- amorphous SiO₂ with 4.1 OH groups/nm², Cl atom (in Cl2Mo; bonded to Mo; Cl-Mo 2.27 Å) of the adsorbed product of the step O-H* + (O)2MoCl3* → (O)3MoCl2* + HCl (earlier: MoCl5 binds at O-H and loses Cl as HCl, then the grafted group loses Cl as HCl to another O-H), adsorbed at an areal density of 0.69/nm²: PBEsol ΔSCF on r²SCAN+rVV10 geometries (remark: not checked against measurements; one small patch, and a learned potential made the glass; the surface is metastable, as it has a lower form; the product may have lower forms) core-level Cl 2p3/2 binding-energy shift (relative to Cl bonded to H in gaseous HCl) -2.61 eV
- α-Al₂O₃(0001) after hydroxylation, with 5.1 OH/nm² in terminal and 5.1 OH/nm² in bridging positions, Cl atom (bonded to Al of the surface) of reacted BCl3 (split into BCl2 (on O) and Cl (on Al)), adsorbed at an areal density of 0.73/nm²: HSE06 ΔSCF on r²SCAN+rVV10 geometries (remark: not checked against measurements; other products may be lower) core-level Cl 2p3/2 binding-energy shift (relative to Cl bonded to B in gaseous BCl3) -2.38 eV